Computed values

According to ωB97X-D3(BJ), the precursor complex in the gas-phase ligand metathesis of TaH₃Cl₂ with AlH₃ giving TaH₄Cl and AlH₂Cl (singlet state) has a r_Al–Cl (bond formed during the reaction) of 4.29 Å and a bond order (Mayer) of the Al–Cl bond formed on going from reactants to products of 0.00.
At the r²SCAN level, the defect pair of aluminum and off-center chlorine, each replacing one ruthenium atom, in Ru (P6₃/mmc) (supercell with 96 lattice sites) shows a distance between the aluminum and chlorine atoms in the most energetically favorable arrangement found of 3.08 Å.
At the ωB97X-D3(BJ) level, the gas-phase protonolysis TS for AlCl₃ + CH₃C(O)OH → Al(CH₃C(O)O)Cl₂ + HCl (on the singlet potential energy surface) shows a length of the Al-Cl bond being cleaved of 2.48 Å, a Mayer bond order of the breaking Al–Cl bond of 0.44, a length of the H-O bond being cleaved of 2.09 Å, a Mayer bond order of the breaking H–O bond of 0.00, a length of the forming Al–O bond of 1.80 Å and a Mayer bond order of the forming Al-O bond of 1.11.
According to ωB97X-D3(BJ), the gas-phase ligand exchange Al(CH3)2Cl + Si(CH3)3(N(CH3)2) → Al(N(CH3)2)(CH3)2 + SiCl(CH3)3 has a r(Al–Cl) of the reacting bond in the first reactant of 2.11 Å, a first-reactant Mayer bond order for the Al–Cl bond that undergoes reaction of 1.14, an Al Hirshfeld charge (first reactant) of 0.58 e, a length of the silicon–nitrogen bond that reacts in the second reactant of 1.74 Å, a Mayer's bond order for the reacting silicon-nitrogen bond in the second-listed reactant of 1.07 and a q_Hirshfeld(Si) in reactant 2 of 0.41 e.
According to ωB97X-D3(BJ), the post-reaction complex of the ligand exchange NbH₂Cl₃ + AlH₃ → NbH₃Cl₂ + AlH₂Cl in the gas phase (singlet state) has a r_Al–Cl (bond formed during the reaction) of 2.16 Å and a bond order (Mayer) of the Al–Cl bond formed on going from reactants to products of 0.95.